TeSe [P1, no. 1] by rev-vdW-DF2 (remark: doubtful: it relaxed to a cell whose proportions differ from the given one's by over 8%) => volume 29 Å³ per atom
Nb-W-Au compound NbWAu8 [P4/m, no. 83] by TM => volume 17 Å³ per atom
barium aluminum niobate (Ba2AlNbO6) [Fm-3m, no. 225], (111) plane strained biaxially by +2% by r²SCAN (remark: doubtful: the result may have an error that comes from the set-up or the analysis) => hole mass (harmonic mean over directions) 1.298 m_e
Pb7SnTe8 [Fm-3m] by mBJ => calculated smallest direct gap 0.812 eV